First-principles data

When V_Hf^{0} in HfNi2Sb (No. 194) (Hf-rich regime) is calculated with DFT-r2SCAN, the E_form is 3.4 eV.

We ran DFT-r2SCAN on V_La^{0} in Al20Cr2La (No. 227) (La-rich regime) and found that its E_form is 2.8 eV.

When V_Sc^{0} in Zr4ScN5 (No. 87) (Sc-rich regime) is calculated with DFT-r2SCAN, the E_form is 3.3 eV.

We ran DFT-r2SCAN on V_Si^{0} in calcium copper tetrasilicate (No. 130) (Si-rich regime) and found that its E_form is 13.1 eV.

When V_Sr^{0} in Pd5Sr (No. 191) (Sr-rich regime) is calculated with DFT-r2SCAN, the E_form is 4.9 eV.

We ran r²SCAN+U on V_P^{0} in chromium(II) orthophosphate (No. 14) (P-rich regime) and found that its E_form is 5.8 eV.

When V_S^{0} in SnMgAg2S4 (No. 82) (S-rich regime) is calculated with DFT-r2SCAN, the E_form is 2.0 eV.

When V_Se^{0} in Hg2MgSe2S (No. 36) (Se-rich regime) is calculated with r²SCAN+rVV10, the E_form is 1.9 eV.